compound	symmetry	system	method	remark	result
Na2PtSe2 (sodium platinum selenide)	Cmc21, #36	(100) facet, thickness t = 7.4 Å	DFT (r2SCAN)	-	average nearest-neighbour interatomic distance 2.623 Å; film thickness measured between the outermost atomic centers 7.554 Å; shortest interatomic distance 2.365 Å
Sc4ZrNi5 intermetallic	P4/mmm, #123	(101) facet, thickness t = 12.2 Å	DFT (r2SCAN)	-	average nearest-neighbour interatomic distance 2.610 Å; film thickness measured between the outermost atomic centers 11.33 Å; shortest interatomic distance 2.515 Å
Fe5PtPdNi3	P4mm	(110) surface, 3.7 Å film	DFT-PBEsol	-	average nearest-neighbour interatomic distance 2.419 Å; film thickness measured between the outermost atomic centers 1.931 Å; shortest interatomic distance 2.347 Å
La6NO5(010) surface	C2/m, #12	thickness t = 16.3 Å	DFT (r2SCAN)	-	average nearest-neighbour interatomic distance 2.502 Å; film thickness measured between the outermost atomic centers 14.59 Å; shortest interatomic distance 2.386 Å
Al2Se3 (aluminum selenide)	-	(110) film, thickness ~7 Å, Te replacing the outermost Se atoms	DFT-PBEsol	-	average nearest-neighbour interatomic distance 2.370 Å; thickness between the outermost atoms 6.867 Å; d_NN between a substituted site and the rest of the film 2.516 Å
TiTaMoIr intermetallic	F-43m, #216	(110) facet, thickness t = 8.9 Å	DFT (r2SCAN)	-	average nearest-neighbour interatomic distance 2.651 Å; film thickness measured between the outermost atomic centers 6.658 Å; shortest interatomic distance 2.587 Å
BaAu2GaAl	P4/nmm	(100) surface, 6.9 Å film	DFT (r2SCAN)	-	average nearest-neighbour interatomic distance 2.765 Å; film thickness measured between the outermost atomic centers 4.999 Å; shortest interatomic distance 2.500 Å
arsenopyrite-type IrN2(001) surface	-	thickness t = 9.3 Å	DFT (r2SCAN)	-	average nearest-neighbour interatomic distance 1.525 Å; film thickness measured between the outermost atomic centers 8.334 Å; shortest interatomic distance 1.259 Å
RhTeCl	C2/m, #12	sheet, 2-layer slab	r²SCAN+D3(BJ)	-	average nearest-neighbour interatomic distance 2.528 Å; thickness between the outermost atoms 8.530 Å; mean interlayer distance 5.781 Å
ZrS (zirconium sulfide)	P4/nmm, #129	(100) facet, thickness t = 5.4 Å	DFT (r2SCAN)	doubtful: the cell's symmetry or starting geometry may have kept it from a lower structure	average nearest-neighbour interatomic distance 2.515 Å; film thickness measured between the outermost atomic centers 3.817 Å; shortest interatomic distance 2.407 Å
Sr4Mg3Ag intermetallic	-	(110) film, slab thickness of about 11 Å, indexed in the ordered cell, Sr atoms nearest the surface replaced with Ba	DFT-PBEsol	-	average nearest-neighbour interatomic distance 3.360 Å; thickness between the outermost atoms 9.432 Å; d_NN between a substituted site and the rest of the film 3.573 Å
SrTa2O6 (strontium tantalum oxide)	C2/m, #12	(010) facet, thickness t = 7.7 Å	hybrid DFT (HSE06)	-	average nearest-neighbour interatomic distance 1.919 Å; film thickness measured between the outermost atomic centers 6.207 Å; shortest interatomic distance 1.780 Å
PtPdNi2 intermetallic	R-3m, #166	(11-20) facet, thickness t = 6.7 Å	DFT-PBEsol	-	average nearest-neighbour interatomic distance 2.489 Å; film thickness measured between the outermost atomic centers 5.324 Å; shortest interatomic distance 2.400 Å
NiS2	-	(100) film, about 9 Å thick, with Se for the outermost S	DFT-PBEsol	-	average nearest-neighbour interatomic distance 2.178 Å; thickness between the outermost atoms 8.688 Å; d_NN between a substituted site and the rest of the film 2.240 Å
1T-PdSe2(11-20) surface	-	thickness t = 5.6 Å	DFT (r2SCAN)	-	average nearest-neighbour interatomic distance 2.459 Å; film thickness measured between the outermost atomic centers 3.408 Å; shortest interatomic distance 2.421 Å
TiCoNiCu intermetallic	P4mm, #99	(110) facet, thickness t = 8.4 Å	DFT-PBEsol	-	average nearest-neighbour interatomic distance 2.381 Å; film thickness measured between the outermost atomic centers 6.703 Å; shortest interatomic distance 2.303 Å
In2TiF6 (indium titanium fluoride)	C2/m, #12	(010) facet, thickness t = 11.3 Å	DFT-PBEsol	-	average nearest-neighbour interatomic distance 2.006 Å; film thickness measured between the outermost atomic centers 9.937 Å; shortest interatomic distance 1.809 Å
UIr2Ge2 (uranium iridium germanide)	P4/nmm, #129	(100) facet, thickness t = 6.2 Å	DFT-PBEsol	not the ground state	average nearest-neighbour interatomic distance 2.530 Å; film thickness measured between the outermost atomic centers 5.411 Å; shortest interatomic distance 2.353 Å
Mg2LaPd2	I4/mmm	(100) surface, 8.2 Å film	DFT (r2SCAN)	-	average nearest-neighbour interatomic distance 2.735 Å; film thickness measured between the outermost atomic centers 6.480 Å; shortest interatomic distance 2.611 Å
HfNi6Si6 (hafnium nickel silicide)	P6/mmm, #191	(10-11) facet, thickness t = 3.7 Å	DFT (r2SCAN)	-	average nearest-neighbour interatomic distance 2.332 Å; film thickness measured between the outermost atomic centers 2.432 Å; shortest interatomic distance 2.297 Å
CuVO3 (copper vanadium oxide)	Cm, #8	(010) facet, thickness t = 9.4 Å	DFT-PBEsol	-	average nearest-neighbour interatomic distance 1.721 Å; film thickness measured between the outermost atomic centers 8.433 Å; shortest interatomic distance 1.649 Å
TiTa4Mo5 intermetallic	P4/mmm, #123	(110) facet, thickness t = 9.0 Å	DFT (r2SCAN)	-	average nearest-neighbour interatomic distance 2.706 Å; film thickness measured between the outermost atomic centers 6.797 Å; shortest interatomic distance 2.621 Å
La3Rh2In3	C2/m	(010) surface, 9.6 Å film	DFT (r2SCAN)	-	average nearest-neighbour interatomic distance 2.742 Å; film thickness measured between the outermost atomic centers 7.453 Å; shortest interatomic distance 2.455 Å
Pb3S2Se(100) surface	Immm, #71	thickness t = 8.4 Å	hybrid DFT (HSE06)	-	average nearest-neighbour interatomic distance 2.740 Å; film thickness measured between the outermost atomic centers 6.535 Å; shortest interatomic distance 2.711 Å